Within HISS, a (100)-oriented ordered ZnS0.4Se0.2Te0.4 surface (I-4m2, no. 119) (4.0 Å thin film) is found to have a conduction band minimum below the vacuum level of 2.93 eV. A two-dimensional structure of Ta2NiS4 (P-3m1, no. 164) (1 ML) was studied in r2SCAN+rVV10 (remark: doubtful), where its electron work function equals 5.81 eV. Within mBEEF, a (001)-oriented Te surface (Pm-3m, no. 221) (9.7 Å thin film) is found to have a γ_surf of 0.14 J m-2. As substituting for S (site 2 of 3) in Y3CuSiS7 (P63) (1 in 14) was studied in r2SCAN+rVV10 (remark: doubtful: it includes the strain energy of another functional's geometry), where its substitution energy E_sub equals 3.01 eV.